DFT results

Ba2 Cd1 Ge1 O5 in Pmm2, at p = 12 GPa | r²SCAN | lattice constant a 4.008 Å | b 8.058 Å | c 4.188 Å | ρ 6.626 g cm⁻³ | ⟨d_NN⟩ 2.056 Å | shortest O–neighbor distance in the first coordination shell 1.724 Å
Ga1 N5 Sc4 in R-3m | LDA (remark: doubtful: it includes the strain energy of another functional's geometry) | ΔE_f -2.16 eV per atom